DFT results

* H/Si(111) at a coverage of one H on every top-layer Si atom, etch step (*Si)GeH2(OH) + H2O(g) → *SiH + GeH2(OH)2(g) (H2O breaking the last Ge-Si back bond), supercell cross-section 1.15 nm²: transition-state theory on HSE06-D3(BJ)//r2SCAN+rVV10 with a CCSD(T) cluster correction (remark: r2SCAN+rVV10 missed its lab check on barriers; the reference surface relaxed to a lower form) log10 of the elementary-step rate per free surface site in s⁻¹ from the gas at p = 1 Torr and T = 25 °C -26.1, log10 of the elementary-step rate per free surface site in s⁻¹ from the gas at p = 1 Torr and T = 250 °C -13.9, log10 of the elementary-step rate per free surface site in s⁻¹ from the gas at p = 1 Torr and T = 600 °C -7.3, log10 of the forward rate constant (s⁻¹) at 25 °C, starting from the adsorbed reactant -21.3, log10 of the forward rate constant (s⁻¹) at 250 °C, starting from the adsorbed reactant -7.3, log10 of the forward rate constant (s⁻¹) at 600 °C, starting from the adsorbed reactant 0.1
* α-cristobalite SiO2(101) with single silanols (one OH per surface Si) at 4.9 per nm², reaction O-MoCl4* + NH3 → O-MoCl3(NH2)* + HCl (co-reactant's ligand exchange; following O-H* + MoCl5 → O-MoCl4* + HCl; the grafted Mo is bonded to one O of the surface), periodic surface cell, 1.63 nm²: transition-state theory on HSE06-D3(BJ)//r2SCAN+rVV10 (remark: r2SCAN+rVV10 missed its lab check on barriers; the products lie above the transition state) common logarithm of the barrier-crossing frequency per free site, in s⁻¹, from the gas at 1 Torr and 400 °C 3.2, base-10 logarithm of the rate constant (s⁻¹) at 100 °C, with the adsorbed state as the initial state -2.9, base-10 logarithm of the rate constant (s⁻¹) at 200 °C, with the adsorbed state as the initial state 0.6, base-10 logarithm of the rate constant (s⁻¹) at 300 °C, with the adsorbed state as the initial state 3.0, base-10 logarithm of the rate constant (s⁻¹) at 400 °C, with the adsorbed state as the initial state 4.6